Computed values

ZrNbN2 in P4/mmm was studied in r²SCAN (remark: doubtful: the k-mesh, or the interpolation on it, may be too coarse), where its average DOS within approximately ±0.2 eV of the Fermi level equals 0.447 states/eV per atom and its mean carrier speed at the Fermi energy equals 8.160 10⁵ m/s.
Within DFT-LDA, TiTaSi4 in Amm2 is found to have an average DOS within approximately ±0.2 eV of the Fermi level of 0.434 states/eV per atom.
Within GGA-PBEsol, CuInS2 in R-3m (remark: doubtful) is found to have an average DOS within approximately ±0.2 eV of the Fermi level of 0.374 states/eV per atom.
Within GFN1-xTB (tight binding), a 2D sheet of ordered NbS0.5Se1.5 is found to have an average DOS within approximately ±0.2 eV of the Fermi level of 1.476 states/eV per atom.
Within r²SCAN, Bi2SnPb in R3m (at p = 6 GPa) is found to have an average DOS within approximately ±0.2 eV of the Fermi level of 0.481 states/eV per atom.
shandite-type Pb2Pd3Se2 was studied in GGA-PBEsol, where its average DOS within approximately ±0.2 eV of the Fermi level equals 0.442 states/eV per atom.
Within RPBE, Sr2TiNbO6 in P4/mmm (-3% biaxial strain in the (001) plane) (remark: doubtful: the k-mesh, or the interpolation on it, may be too coarse) is found to have an average DOS within approximately ±0.2 eV of the Fermi level of 0.199 states/eV per atom.
Within GGA-PBE, Al3Cu2Ni in P4/mmm (remark: doubtful: it relaxed to a cell whose proportions differ from the given one's by over 8%) is found to have an average DOS within approximately ±0.2 eV of the Fermi level of 0.225 states/eV per atom.
SnWS4 in Cmmm (at p = 3 GPa) was studied in SCAN, where its average DOS within approximately ±0.2 eV of the Fermi level equals 0.338 states/eV per atom.
NbTiGe2Si2 in C2 (strained +2.25% in shear between [010] and [100]) was studied in GGA-PBEsol, where its average DOS within approximately ±0.2 eV of the Fermi level equals 0.280 states/eV per atom, its energy difference ΔE with respect to the unstrained lattice equals 2.735 meV/atom and its τ_shear equals 2.630 GPa.
Ga2NiLa in Cmmm was studied in GGA-PBEsol, where its average DOS within approximately ±0.2 eV of the Fermi level equals 0.727 states/eV per atom.
Ti2PbSrS6 in P4/mmm (at p = 2 GPa) was studied in GGA-PBEsol, where its average DOS within approximately ±0.2 eV of the Fermi level equals 0.287 states/eV per atom.
Al3NiW in I4mm (at p = 7.5 GPa) was studied in GGA-PBE, where its average DOS within approximately ±0.2 eV of the Fermi level equals 0.615 states/eV per atom.
Within rev-vdW-DF2, WSbS3 in P3m1 is found to have an average DOS within approximately ±0.2 eV of the Fermi level of 0.559 states/eV per atom.
Within RPBE, CuPt in P3m1 (+2.25% (0001) biaxial strain, out-of-plane dimension fixed) is found to have an average DOS within approximately ±0.2 eV of the Fermi level of 0.599 states/eV per atom.
InTe2 in P-3m1 was studied in r²SCAN, where its average DOS within approximately ±0.2 eV of the Fermi level equals 0.550 states/eV per atom.
Within rev-vdW-DF2, MoPtSe4 in P2/m (at p = 1 GPa) is found to have an average DOS within approximately ±0.2 eV of the Fermi level of 0.611 states/eV per atom.
AlCoNi2 in P3m1 (at p = 2.5 GPa) was studied in SCAN, where its average DOS within approximately ±0.2 eV of the Fermi level equals 0.632 states/eV per atom, its mean carrier speed at the Fermi energy equals 3.578 10⁵ m/s, its spin polarisation near the Fermi level equals -20.87 % and its maximum site-projected spin moment equals 1.404 Bohr magnetons.
PtRh2 in R32 was studied in WC, where its average DOS within approximately ±0.2 eV of the Fermi level equals 1.965 states/eV per atom.
Ti3NiSi4 in Pmm2 (at 4 GPa) was studied in GGA-PBE, where its average DOS within approximately ±0.2 eV of the Fermi level equals 0.563 states/eV per atom.
ordered Hf0.5Ti0.5Si in P2_1/m (uniaxial [010] strain of +2%, laterally clamped) was studied in DFT-LDA, where its average DOS within approximately ±0.2 eV of the Fermi level equals 0.263 states/eV per atom and its applied uniaxial stress (σ > 0 for tension) equals 5.308 GPa.
Within GGA-PBE, MoSb2 in Pnnm (under biaxial strain of +0.8% in the (001) plane) is found to have an average DOS within approximately ±0.2 eV of the Fermi level of 1.019 states/eV per atom.
Within GGA-PBEsol, NiPt2PdSi4 in Pm is found to have an average DOS within approximately ±0.2 eV of the Fermi level of 0.281 states/eV per atom.
Within GGA-PBE, AlNi6Ge in P4/mmm is found to have an average DOS within approximately ±0.2 eV of the Fermi level of 0.828 states/eV per atom, a spin polarisation near the Fermi level of -39.81 % and a maximum site-projected spin moment of 0.190 Bohr magnetons.